DFT results

Formula & Space group & Case & Method & Remark & DOS within ~0.2 eV of E$_F$ [states/eV per atom] \\
\hline
monoclinic CoPtGeSi(100) & P2$_1$ & 9.5 Å thick layer & DFT (LDA) & doubtful: the k-mesh, or the interpolation on it, may be too coarse & 0.520 \\